DFT results

Crystal & Space group & Method & Result \\
\hline
tetragonal FeNi$_{4}$Pt$_{4}$ & #139 & r2SCAN & real part of the dielectric function at 633 nm -16; Im(ε) at 633 nm 28 \\
monoclinic La$_{2}$NICl$_{2}$ & #12 & r²SCAN+rVV10 & electron m* (∥ b) 1.7 m_0; electron effective mass at 2° from the c axis 6.6 m_0; conduction-band effective mass 2° off the bc-plane normal 23 m_0 \\
Sr3AlAs3 & Cmce & r²SCAN+rVV10 & electron effective mass along [001] 0.47 m_0; electron m* (∥ b) 0.59 m_0; electron effective mass along a 0.78 m_0 \\
orthorhombic MgCoSiO$_{4}$ & #62 & r²SCAN+U & modulus of rigidity 70.4 GPa; Young's modulus 181 GPa; Poisson ratio 0.29; mass density 3.97 g/cm³; bulk modulus 139 GPa; A^U 0.31 \\
Sr2TaMoO6 & P21/c & r²SCAN+U & electron density-of-states effective mass 1.7 m_0; 300 K effective density of conduction-band states N$_{C}$ 5.5e+19 per cm³; separation between the lowest conduction band and the next one of the same spin 0.47 eV; effective mass of holes 2.4 m_0; valence-band density-of-states effective mass 4.1 m_0; effective DOS N$_{v}$ (T = 300 K) 2.1e+20 per cm³ \\
triclinic SeF & #1 & HSE06 & calculated energy gap 2.45 eV \\
orthorhombic Sc$_{3}$ZrN$_{4}$ & #65 & r2SCAN & real part of the dielectric function at 633 nm 1.5; Im(ε) at 633 nm 0.40 \\
tetragonal PdAgAu$_{6}$ & #123 & r2SCAN & volume 17.1 A^3/atom \\
orthorhombic Nb$_{3}$Rh$_{4}$Zn & #51 & r2SCAN & volume 15.1 A^3/atom \\
orthorhombic Zr$_{3}$Rh$_{2}$PdZnIn$_{2}$ & #38 & r2SCAN & mean interband ε″ (800–2500 nm) 31 \\
monoclinic C$_{2}$H$_{8}$NCl & #11 & r²SCAN+rVV10 & nearest-neighbour H–N distance 1.03 angstrom; nearest-neighbour C–H distance 1.09 angstrom; nearest-neighbour H–Cl distance 2.15 angstrom \\
orthorhombic SrCrPu$_{2}$N$_{4}$ & #63 & r2SCAN & Fermi-level density of states g(E$_{F}$) in the presence of SOC 0.48 per eV per atom \\